DFT-r2SCAN run on Al4Pt2Mn(01-12) (R-3m, #166) finished: E_vac − EF = 4.06 eV
r²SCAN+rVV10 run on Ho2CTe(10-12) (P6_3/mmc, #194) finished: E_vac − EF = 2.93 eV
DFT-r2SCAN run on Au3LaSr(101) (Cmcm, #63) finished: E_vac − EF = 2.95 eV
DFT-r2SCAN run on Al3FeTc2(110) (Pmmm, #47) finished: E_vac − EF = 4.39 eV
DFT-r2SCAN run on Ca2Pd4Ge3 (Cmce), (130) surface finished: E_vac − EF = 3.60 eV
DFT-r2SCAN run on TiSb2 (I4/mcm), (110) surface finished: E_vac − EF = 4.97 eV
DFT-r2SCAN run on Ni5FeP(101) (P4/mmm, #123) finished: E_vac − EF = 4.33 eV
DFT-r2SCAN run on Ga5Rh3Tb2(130) (Ibam, #72) finished: E_vac − EF = 3.91 eV
DFT-r2SCAN run on InLa4(121) (I4/m, #87) finished: E_vac − EF = 3.18 eV
DFT-r2SCAN run on CoFe2(105) (I4/mmm, #139) finished: E_vac − EF = 4.40 eV
DFT-r2SCAN run on LiSiB (F-43m), (110) surface finished: E_vac − EF = 3.59 eV
DFT-r2SCAN run on Co4Fe(210) (I4/m, #87) finished: E_vac − EF = 4.60 eV
DFT-r2SCAN run on Ti3C2N(010) (Immm, #71) finished: E_vac − EF = 3.69 eV
DFT-r2SCAN run on Nb3Al2 (P4/mbm), (111) surface finished: E_vac − EF = 4.21 eV
DFT-PBEsol run on Th3B2C3 (P2/m), (22-1) surface finished: E_vac − EF = 2.86 eV
DFT-r2SCAN run on Co2FeMn(210) (Fm-3m, #225) finished: E_vac − EF = 4.13 eV
DFT-r2SCAN run on Pd5NaSi2(121) (Immm, #71) finished: E_vac − EF = 4.50 eV
r²SCAN+rVV10 run on Mn3N (P6322), (11-22) surface finished: E_vac − EF = 3.76 eV
DFT-r2SCAN run on Ti5Co (Cmcm), (130) surface, no spin finished: E_vac − EF = 3.86 eV
DFT-r2SCAN run on BeFe2(332) (I4/mcm, #140) finished: E_vac − EF = 4.44 eV
DFT-r2SCAN run on Sn6CuLa2(110) (Amm2, #38) finished: E_vac − EF = 3.71 eV
DFT-r2SCAN run on V2CoF9(01-11) (P-3m1, #164) finished: E_vac − EF = 6.05 eV
DFT-r2SCAN run on Y3Cu2 (Cmmm), (101) surface finished: E_vac − EF = 3.34 eV
DFT-r2SCAN run on Ti3Si (P63/mmc), (0001) surface finished: E_vac − EF = 4.34 eV
DFT-r2SCAN run on InCd3Y4(11-20) (R-3m, #166) finished: E_vac − EF = 3.71 eV
DFT-r2SCAN run on Fe4MnHf(210) (F-43m, #216) finished: E_vac − EF = 3.92 eV
DFT-r2SCAN run on GaFe6(11-2) (C2/m, #12) finished: E_vac − EF = 4.74 eV
DFT-r2SCAN run on Ga4Mn(321) (Im-3m, #229) finished: E_vac − EF = 4.31 eV
DFT-r2SCAN run on MnHf3N(011) (Cmcm, #63) finished: E_vac − EF = 3.81 eV
DFT-r2SCAN run on NbSi(101) (Cmcm, #63) finished: E_vac − EF = 4.37 eV
DFT-r2SCAN run on SnAuCu(112) (I4/mmm, #139) finished: E_vac − EF = 4.54 eV
DFT-r2SCAN run on Li2Mg3Si2 (R-3m), (01-15) surface finished: E_vac − EF = 3.62 eV